According to r2SCAN+D3(BJ), a two-dimensional crystal of CdCl₂ (cadmium chloride) (R3̄m) (N = 2 layers) has a mean nearest-neighbor separation of 2.643 Å, a vertical height h between the lowest and highest atoms of 8.782 Å and a mean interlayer distance of 5.884 Å. At the PBEsol level, Ti substituting for Nb (site 2 of 3) in TaNbC2 (P1) (1 in 6) shows an electronic density of states near the Fermi level (within about 0.4 eV) of 0.333 states/eV per atom. According to r2SCAN+D3(BJ), a two-dimensional crystal of W₄SSe₇ (Cm) (1-layer-thick film) has a calculated direct band gap of 1.704 eV. At the PBEsol level, CoNiCu (C2/m) shows a shortest interatomic distance d_min of 2.353 Å. At the r2SCAN level, MgFeF₄ (Cmmm) (remark: without LO-TO splitting) shows a highest phonon wavenumber at q = 0 (without LO–TO splitting) of 511 cm-1. At the PBEsol level, a Ge_Si (q = 0) center (next to 2 Ge and 2 Si) in Ge₃Si₅ (Pmm2) (biaxial ε∥ = +1.5% on (001), 32 atoms/cell) shows a mean outward relaxation of the nearest neighbours around the defect of 0.040 Å and a maximum displacement of a host atom from its unrelaxed position of 0.040 Å. At the r2SCAN level, the (110) surface of BN (boron nitride) (F4̄3m) (3.8 Å thick film) shows an E_vac − E_CBM of 5.4 eV. When BN (cubic, F-43m) is measured, the electron affinity is -0.3 eV. According to rVV10, a Sb_Si center in SiO₂ (silica) (P6₃22) (doped with 8.33% antimony) has a net magnetic moment of the simulation cell (spin only) of 1 μB and a max. atomic spin moment ms of 0.232 μB. At the PBEsol level, a N_C (q = 0) center in Hf₂Zr₂CN₃ (P3̄m1) (simulation box of 32 atoms) shows a mean outward relaxation of the nearest neighbours around the defect of 0.001 Å and a maximum displacement of a host atom from its unrelaxed position of 0.025 Å. According to PBEsol, the (110) surface of V3GeN (Cmcm) (11.5 Å film) has a calculated band gap of 0.0 eV. According to PBEsol, a two-dimensional crystal of InS (indium monosulfide) (P6₃/mmc) (1-layer-thick film) has an IP of 6.4 eV. At the PBE level, a Zr_Ti center (6-fold site) in TiO (titanium monoxide) (P6̄2m) (sublattice concentration 1/18) shows a lattice parameter along the a axis of 5.044 Å, a c of 2.900 Å, an average bond length at the dopant site (6 nearest neighbors) of 2.180 Å and a volume change per atom of 1.647 %.